{"formula": "ordered Ba0.25Ca0.75Te", "sg": "P4/mmm", "xc": "SevenNet-l3i5+D3(BJ) (machine-learned potential)", "bulk modulus B [GPa]": 36}
{"formula": "Pb3 Se2 Te1", "sg": "Imm2", "case": "in the unit cell of Hg3Se2Te", "xc": "WC", "computed E_g [eV]": 0.4}